Simulation summary

Crystal	Symmetry	Method	Result
Yb2Sn	P63/mmc	r²SCAN	first-neighbor distance r(Yb–Sn) 3.07 Å; shortest Yb–Yb bond length 3.42 Å
La3Cu2Zn7	#166	r²SCAN	first-neighbor distance r(Cu–Zn) 2.55 Å; shortest Zn–Zn bond length 2.73 Å; first-neighbor distance r(La–Cu) 3.16 Å; first-neighbor distance r(La–Zn) 3.20 Å
Ta4Rh5	#139	r²SCAN	first-neighbor distance r(Ta–Rh) 2.64 Å
AuCrS4	P2/m	r²SCAN	shortest S–S bond length 2.10 Å; first-neighbor distance r(Au–S) 2.37 Å; first-neighbor distance r(Cr–S) 2.41 Å
ordered SrPt2Sn0.5Ge1.5	#115	r²SCAN	first-neighbor distance r(Pt–Ge) 2.50 Å; first-neighbor distance r(Pt–Sn) 2.64 Å; first-neighbor distance r(Sr–Pt) 3.36 Å
Ca2Pt12Ge7	#147	r²SCAN	first-neighbor distance r(Pt–Ge) 2.46 Å; first-neighbor distance r(Ca–Ge) 3.13 Å
La2Zn5Al	Cmcm	r²SCAN	shortest Zn–Zn bond length 2.55 Å; first-neighbor distance r(Zn–Al) 2.56 Å; first-neighbor distance r(La–Zn) 3.14 Å
HfNbMoZn	#99	r²SCAN	first-neighbor distance r(Nb–Mo) 2.75 Å; first-neighbor distance r(Nb–Zn) 2.81 Å; first-neighbor distance r(Hf–Mo) 2.86 Å
Ni2Zn2Al	#74	r²SCAN	first-neighbor distance r(Ni–Al) 2.44 Å; first-neighbor distance r(Ni–Zn) 2.44 Å
Sc6Co2Pd	#71	r²SCAN	shortest Co–Co bond length 2.13 Å; first-neighbor distance r(Sc–Co) 2.51 Å; first-neighbor distance r(Sc–Pd) 2.80 Å
CuScOSe	#17	r²SCAN	first-neighbor distance r(Sc–O) 2.12 Å; first-neighbor distance r(Cu–Se) 2.22 Å
LiVCoGa	#216	r²SCAN	first-neighbor distance r(Li–Ga) 2.47 Å; first-neighbor distance r(Li–V) 2.47 Å; first-neighbor distance r(V–Co) 2.47 Å